Calculated properties

| crystal | system | experiment | method | r2SCAN BTE lattice thermal conductivity along c at room temperature [W/m-K] |
|---|---|---|---|---|
| 2H-AlN | temperature: 300, grain: 20 | thermal conductivity 180 W/(m K) (ceramic, sintered) | r2SCAN+rVV10 | 320.46 |